DFT results

Crystal, Space group, System, Method, Remark, Result
Au2Cu3 (0001), "R-3m, no. 166", 3.6-Å-thick slab, HSE12, "doubtful: the k-mesh, or the interpolation on it, may be too coarse", work function 5.1 eV
Ta2Se3Te, "P-6m2, no. 187", -, r2SCAN+D3(BJ), -, lattice constant a 3.499 Å; lattice constant c 26.54 Å
TaNi4P2, "P4_2/mnm, no. 136", -, r2SCAN meta-GGA, -, density of states within about 0.4 eV of the Fermi level 0.622 states/eV per atom
CoB2SnO6, "R-3, no. 148", "P_O defect, 1/18 substitution", GW (G0W0@r2SCAN), -, calculated widest gap near the Fermi level 1.814 eV; calculated gap between filled and empty levels 1.814 eV
SrNiGe2 (100), "Cmmm, no. 65", 6.2-Å-thick slab, HSE06 hybrid DFT, doubtful: it includes the strain energy of another functional's geometry, surface energy 0.9 J/m²
Ba2CaS3, "P-3m1, no. 164", "P_S defect (next to 3 Ba and 3 Ca), 1/12 substitution", HSE06 hybrid DFT, doubtful, calculated widest gap near the Fermi level 1.254 eV
TaWN2, "Cmc2_1, no. 36", -, r2SCAN+SOC, doubtful: it includes the strain energy of another functional's geometry, formation energy -0.7 eV per atom
Pt3AgCu8, -, "(001)-cut slab, film thickness ~13 Å, {111}-oriented with respect to the parent cubic axes, Ni in place of the outermost Cu", HSE06 hybrid DFT, doubtful, largest spin moment on one atom 1.002 μB
Na3GaH6, "Fm-3m, no. 225", -, SG4, -, formation energy 0.0 eV per atom
Rh3Ni (111), "Pm-3m, no. 221", 6.4-Å-thick slab, DFT (PBEsol), -, density of states within about 0.2 eV of the Fermi level 1.583 states/eV per atom; spin polarisation near the Fermi level -18.83 %; largest spin moment on one atom 0.974 μB
Au4Cu4In (100), "I4/m, no. 87", 12.1-Å-thick slab, r2SCAN meta-GGA, -, work function 4.8 eV
Zr4IrPt, "P4/mcc, no. 124", -, DFT (PBEsol), -, elastic constant C33 235.2 GPa; elastic constant C44 34.01 GPa; Poisson's ratio (Hill average) 0.394; longitudinal speed of sound in a polycrystal 4.313 km/s; transverse speed of sound in a polycrystal 1.801 km/s; elastic Debye temperature 224.8 K